First-principles data

According to r2SCAN+rVV10, C22H12Cl2 [P21/c] has a theoretical band-gap energy of 0.66 eV. At the r2SCAN level, Ca6LaZn2 [C2/m] shows an E_f of -0.08 eV per atom. At the r2SCAN level, TiCuZnGa [Pmmm] shows a reflectance dip wavelength of 390 nm and a minimum reflectance of the dip of 39 %. According to r2SCAN shifted to the HSE06 gap, TlCu5V3O13 [P-1] has a direct-transition absorption onset at α = 1 × 10⁴ cm⁻¹ of 3.09 eV, a theoretical energy difference ΔE (absorption onset minus band gap) of 0.08 eV, a direct-transition absorption onset at α = 10 × 10⁴ cm⁻¹ of 3.29 eV, an absorption coefficient at 589 nm from direct transitions of 0.00 per μm and an ideal solar cell efficiency for a 0.5 μm thick absorber with direct absorption only of 3.7 %. According to HSE06, MoSCl3 [C2/c] has a theoretical minimum vertical gap between the valence and conduction bands of 2.85 eV. At the r2SCAN+U level, Ba3Sc2NpO9 [P-3m1] shows a shortest Sc–O bond length of 2.04 Å, a shortest Np–O bond length of 2.06 Å and a shortest Ba–O bond length of 2.88 Å. At the r2SCAN+rVV10 level, SrLaAuTe3 [Cmcm] shows a ratio of bulk to shear moduli (K/G) of 3.49, a longitudinal elastic wave velocity (vl) of 2.83 km s⁻¹, a speed of sound (transverse waves) of 1.29 km s⁻¹, an average sound velocity of 1.45 km s⁻¹, a characteristic Debye temperature Θ of 136 K and a κph,min of 0.30 W/m·K. According to r2SCAN+rVV10, Mg3(TeO3)2Cl2 [C2/m] (remark: elastically unstable) has a crystal density of 3.71 g/cc.